We ran PBE+D3(BJ) on I at the Se position (3-fold site) in orthorhombic Sb2Se3 (space group #62) (1 out of 24) and found that its calculated max. energy gap near EF is 0.755 eV and its calculated energy gap between occupied and unoccupied states is 0.000 eV. As measured, undoped Sb2Se3 (Pnma) has a band gap of 1.2 eV (300 K).
We ran DFT (PBE) on Zn3CdMg2O6 (space group #156) and found that its calculated max. energy gap near EF is 0.551 eV and its calculated energy gap between occupied and unoccupied states is 0.551 eV.
We ran r2SCAN meta-GGA on rocksalt PbTe and found that its calculated max. energy gap near EF is 1.007 eV and its calculated energy gap between occupied and unoccupied states is 1.007 eV. Measurements on it find a band gap of 0.3 eV (rock-salt).
We ran LAK on AlAs and found that its calculated max. energy gap near EF is 2.156 eV and its calculated energy gap between occupied and unoccupied states is 2.156 eV. In the lab, AlAs (F-43m) shows a band gap of 2.2 eV (zinc blende, 300 K).
When a neutral Cd antisite on the Hg site in HgCd2SeTe2 (space group #156) (supercell of 24 atoms) is calculated with HSE06+D3(BJ), the calculated max. energy gap near EF is 0.720 eV and the calculated energy gap between occupied and unoccupied states is 0.720 eV.
When Ba substituting for Sr (next to 6 Te) in Sr4Te3S (space group Pm-3m) (1 in 16) is calculated with HSEsol, the calculated max. energy gap near EF is 2.557 eV and the calculated energy gap between occupied and unoccupied states is 2.557 eV.
When Te2GeO6 (space group P21/c) is calculated with HSE06@PBE, the calculated max. energy gap near EF is 5.176 eV and the calculated energy gap between occupied and unoccupied states is 5.176 eV.
When a neutral Ga antisite on the In site (site 2 of 2) in GaIn2ScO6 (space group #146) (supercell of 40 atoms) is calculated with DFT (PBE), the calculated max. energy gap near EF is 2.197 eV and the calculated energy gap between occupied and unoccupied states is 2.197 eV.
When a neutral Al vacancy (site 1 of 3) in AlGaAs2 (space group #8) (supercell of 36 atoms) is calculated with r2SCAN meta-GGA (remark: doubtful: the moment doesn't fit the electron count, so bands are partly filled on this k-mesh), the calculated max. energy gap near EF is 1.031 eV and the calculated energy gap between occupied and unoccupied states is 0.000 eV.
We ran MS2 on YBiAl2O6 (space group R32) and found that its calculated max. energy gap near EF is 2.655 eV and its calculated energy gap between occupied and unoccupied states is 2.655 eV.
We ran WC on Li6O2ClBr (space group P4/mmm) and found that its calculated max. energy gap near EF is 4.539 eV and its calculated energy gap between occupied and unoccupied states is 4.539 eV.
We ran revTPSS on GaAl2Sb3 (space group P3m1) and found that its calculated max. energy gap near EF is 0.504 eV and its calculated energy gap between occupied and unoccupied states is 0.504 eV.